Formula, Space group, Case, Theory, Flat-lens zone efficiency η under 2000 nm illumination [%]
Hf3N4O2Ti, No. 73, "gap: HSE06, wavelength: 2000, pitch: 900, height: 1000", "Meep, on r2SCAN with the gap of HSE06", 68